DFT results

When Mg3Zn3Te2Se4 (Cm) is calculated with GGA-PBEsol, the volume per atom is 26 Å3/atom.

We ran PET-OMAD-S (machine-learned potential) on As replacing Si (next to 3 Hf and 6 Rh) in Hf3Rh3Si2Ge (P3) (on 1 of 6 sublattice sites) and found that its substitution energy E_sub is 0.7 eV.

We ran PET-OMat-S (machine-learned potential) on neutral antisite Zn on the Al sublattice in ZnInAlO4 (Imma) (28-atom host supercell, chemical potentials taken from the elemental phases) and found that its E_form is 5.2 eV.

We ran PW91 on a (110)-oriented surface of TiNbGa2 (Pmmm) (t_film = 4.5 Å) and found that its DOS within ~0.2 eV of EF is 0.947 states/eV per atom.